| crystal | symmetry | case | functional | work function [eV] |
|---|---|---|---|---|
| Ga2AgSc2(010) slab | C2/m | 8.5 Å thick | DFT (r2SCAN) | 3.99 |
| CoZrBC(100) slab | P4/nmm | 8.4 Å thick | hybrid DFT (HSE06) | 4.27 |